Calculated properties

We ran DFT-PBEsol on Rh3Co2Ru2Ti [Pmm2] and found that its near-Fermi-level density of states (DOS, window half-width ≈ 0.4 eV) is 1.135 states/eV per atom, its spin polarisation of the electronic states near the Fermi level is -4.99 %, its largest atomic spin magnetic moment is 1.514 μB and its excess enthalpy over a mechanical mixture of Pmm2 Rh3Co4Ti and Pmm2 Rh3Ru4Ti is 36.45 meV/atom.
When SrRuFeO6(11-20) surface [P312] (5.0 Å thick layer) is calculated with HLE17, the largest atomic spin magnetic moment is 3.165 μB.
We ran DFT-HSE06 on the (100) surface of YTaAl [P4/nmm] (4.1 Å film) (remark: doubtful: it includes the strain energy of another functional's geometry) and found that its surface energy is 1.63 J/m².
We ran vdW-DF3-opt2 on a thin film exposing the (11-20) face of Ba2Pt (~9 Å thick, outermost Pt replaced by Pd) and found that its WF is 2.61 eV.